DFT results

With r2SCAN with semicore states, we obtain for an O atom (bonded to 3 In and 1 Ga at 1.83 to 2.48 Å) in low-density amorphous structure of InGaZnO4 at 5.53 grams per cubic centimetre (defect-free quenched configuration #8) (remark: such values missed their lab check; a learned potential made the glass) a ¹⁷O NMR quadrupolar coupling parameter C_Q of -2.59 MHz.